DFT results

Compound  Space group  System  Theory  Result  experiment
Sn5Te4  No. 139  -  PBEsol  density of states within about 0.2 eV of the Fermi level 0.513 states/eV per atom  -
hcp Co  -  [0001] axis strained uniaxially by +2%  r2SCAN  density of states within about 0.2 eV of the Fermi level 0.777 states/eV per atom; mean Fermi velocity 4.042 10⁵ m/s; spin polarisation near the Fermi level -70.40 %; largest spin moment on one atom 1.931 μB  unstrained Co (P63/mmc): ordered moment 1.72 μB (for Co, 0 K, neutron diffraction)